* MgLa2SiO6 (space group I4/m), (100) surface, 10.7 Å film: HSE06 surface formation energy 1.15 J/m^2
* tetragonal SrNiGeN (space group P4/nmm): PET-OMat-S (machine-learned potential) formation energy from the elements -0.59 eV/atom